{"compound": "reactant complex of the gas-phase protolysis Ti(N(CH3)2)2Cl2 + CH3OH → Ti(N(CH3)2)(CH3O)Cl2 + HN(CH3)2", "system": "spin multiplicity 1", "method": "ωB97M-V//ωB97X-D3(BJ)", "remark": "not checked against measurements", "ΔH_298 with respect to the isolated reactants [kJ mol⁻¹]": -41.3}
{"compound": "cubic Y2O3", "system": "Ca(Y), charge 0, spin 1/2, on the Y site with 6 O at a mean 2.28 Å, about C1 symmetry, nucleus: O with 4 Y at 2.25 to 2.33 Å, 2.84 Å from the atom with the most spin", "method": "DFT-HSE06", "remark": "a lower, rearranged state exists", "isotropic ¹⁷O hyperfine constant A_iso [MHz]": -7.01, "¹⁷O dipolar hyperfine coupling T (A∥ = a_iso + 2T) [MHz]": -10.0, "N↑ − N↓ in the atom's Voronoi cell [electrons]": 0.057, "N_s↑ − N_s↓ in the atom's PAW sphere [electrons]": 0.001, "N_p↑ − N_p↓ in the atom's PAW sphere [electrons]": 0.053}
{"compound": "Mo3Si", "space_group": "Pm-3n, no. 223", "system": "Cr3Si prototype, [100] tensile loading, all other stresses zero", "method": "DFT-PBEsol", "true stress in tension at 15% strain [GPa]": 35.7, "true stress in tension at 17.5% strain [GPa]": 37.4}
{"compound": "Ni(111) (clean surface)", "system": "ordered monolayer of the phosphonic acid C18H39O3P (R-PO(OH)2 → RPO3H* + ½ H2, R = octadecyl), 3.21 molecules/nm², 1 per cell", "method": "rev-vdW-DF2", "remark": "this kind of calculation missed its lab check", "molecular layer thickness, taken as the vertical distance from the uncoated surface's top atom to the layer's top atom, H not counted [Å]": 15.7}
{"compound": "metathesis reaction HfHI3 + AlH3 → HfH2I2 + AlH2I in the gas phase", "method": "collision-limit rate theory on PBE0-D3(BJ)//ωB97X-D3(BJ)", "remark": "not checked against measurements; no saddle was found, and the real rate may be far lower; the pair may be trapped as a complex", "upper bound on log10(k_∞/cm³ molecule⁻¹ s⁻¹) at 100 °C": -14.8, "upper bound on log10(k_∞/cm³ molecule⁻¹ s⁻¹) at 200 °C": -13.3, "upper bound on log10(k_∞/cm³ molecule⁻¹ s⁻¹) at 300 °C": -12.3, "upper bound on log10(k_∞/cm³ molecule⁻¹ s⁻¹) at 400 °C": -11.5}
{"compound": "gaseous HfF2(NMe2)2", "system": "name: bis(dimethylamido)difluorohafnium", "method": "binary-encounter-Bethe (BEB) theory on G0W0 levels//ωB97X-D3(BJ)", "remark": "not checked against measurements", "total ionization cross section at an incident electron energy of 10 eV [Å²]": 0.348, "total ionization cross section at an incident electron energy of 12 eV [Å²]": 1.01, "total ionization cross section at an incident electron energy of 15 eV [Å²]": 2.66, "total ionization cross section at an incident electron energy of 20 eV [Å²]": 7.48, "total ionization cross section at an incident electron energy of 30 eV [Å²]": 14.8, "total ionization cross section at an incident electron energy of 50 eV [Å²]": 21.2}
{"compound": "diamond(100)-(2×1), with one H on each dimer atom, after adsorbing 1.0 O per nm²", "system": "removal of one surface atom as CH(g), surface area of 1.01 nm² per cell", "method": "r²SCAN+rVV10", "remark": "not checked against measurements; a rebuilt layer, which a real surface needn't reach; an upper bound", "removal energy of the most easily removed site found, with surface species providing any ligands [eV]": 8.35}
{"compound": "(0001) face of beta-Si3N4 bearing 6.0 NH2 and 6.0 NH species per square nanometre", "system": "N atom (in C8H20N3W; bonded to 2 H and W) of the adsorbed product of the step N-W(NtBu)2(NMe2)* + NH3 → N-W(NtBu)2(NH2)* + HNMe2 (earlier: W(NtBu)2(NMe2)2 binds at N-H and loses NMe2 as HNMe2), surface concentration Γ = 0.67 nm⁻²", "method": "PBEsol ΔSCF on r²SCAN+rVV10 geometries", "remark": "not checked against measurements; the product may have lower forms", "nitrogen 1s core-electron binding energy shift (ΔCEBE) from N bonded to 3 H in gaseous NH3 [eV]": -2.91}
{"compound": "rock-salt MgO", "system": "Ga(Mg)–Vac(Mg) center, charge +2, spin 3/2, about C2v symmetry, nucleus: O with 5 Mg at 2.09 to 2.20 Å, 2.97 Å from the atom with the most spin, mean of 2 alike", "method": "DFT-HSE06", "oxygen-17 hyperfine interaction tensor eigenvalue closest to zero [MHz]": 10.6, "intermediate-magnitude principal value of the ¹⁷O hyperfine tensor [MHz]": 12.8, "oxygen-17 hyperfine interaction tensor eigenvalue farthest from zero [MHz]": -66.3, "core-polarization contribution to the ¹⁷O isotropic hyperfine coupling constant [MHz]": 23.4}
{"compound": "(10-10) face of AlN whose topmost Al atoms each carry one NH2 and whose topmost N atoms each carry one H", "system": "band of the N-H stretch of weakly hydrogen-bonded NH bonded to Al and Hf (one mode per cell) at the reacting site after the step N-H* + Hf(NMe2)4 → N-Hf(NMe2)3* + HNMe2, in-plane cell area of 0.9 nm²", "method": "DFT-PBEsol", "remark": "not checked against measurements; the product may have lower forms", "per-cell infrared absorption intensity for light polarized normal to the surface [km/mol]": 0.4}
{"compound": "the reactant complex of the gas-phase protolysis Zr(NH2)2F2 + NH3 → Zr(NH2)3F + HF", "system": "singlet", "method": "r²SCAN-D4//ωB97X-D3(BJ)", "remark": "not checked against measurements", "ΔH_298 with respect to the isolated reactants [kJ mol⁻¹]": -71.5}
{"compound": "α-quartz GeO2", "space_group": "P3121, no. 152", "system": "Al(Ge)–P(Ge) center, charge 0, atom: P with 4 O at 1.50 to 1.56 Å, part of the defect", "method": "PBEsol ΔSCF on r²SCAN geometries", "remark": "such values missed their lab check, which had only other elements", "P 2p core-level binding energy shift relative to substitutional P on the Ge site in charge state +1 [eV]": -0.85}
{"compound": "a rearranged form of hydroxylated hexagonal La2O3(0001), with OH, after replacing 7.5 OH per nm² by Br", "system": "1.20 nm² cell", "method": "HSE06//r²SCAN+rVV10", "remark": "a rebuilt layer, which a real surface needn't reach", "conduction band minimum of the slab's upper half relative to vacuum [eV]": -2.38}
{"compound": "the reaction SiHCH2CHCH2* → SiCH2CHCH2* + H* on Ni/Si-terminated NiSi(010) (axes b < a < c)", "method": "rev-vdW-DF2", "remark": "this method missed its lab check", "activation barrier relative to the adsorbed reactant [eV]": 0.57}
{"compound": "amorphous HfO2/monolayer MoS2 stack", "system": "Hf atom (bonded to 7 O at 2.06 to 2.27 Å; 3.0 Å from the defect's centre; 2.9 Å into the amorphous HfO2 from the interface) at interstitial H (charge +1; 5.4 Å into the amorphous HfO2 from the interface) in a stack", "method": "HSE06 ΔSCF on HSE06+D3(BJ) geometries", "remark": "atoms' shifts narrowly missed their lab check; one small model of the interface; the frozen core made Hf's shifts 21% too large in test molecules", "ΔBE(Hf 4f) vs. the interior mean of defect-free amorphous HfO2 [eV]": 0.13}
{"compound": "GaN(0001), with three Cl for every four top Ga atoms", "system": "one impact of a neutral 25 eV Ar atom, incident along the normal, aimed at a point 0.1 Å from the middle of the widest gap between the top atoms, on a line that passes 0.89 Å from Ga 0.1 Å below the top and 0.96 Å from N 0.7 Å below the top, slab at 0 K, at the moment of the greatest force on the projectile", "method": "r²SCAN+rVV10 on r²SCAN geometries", "remark": "not checked against measurements; one trajectory, not a mean", "PE vs. resting slab + distant projectile [eV]": 12.30}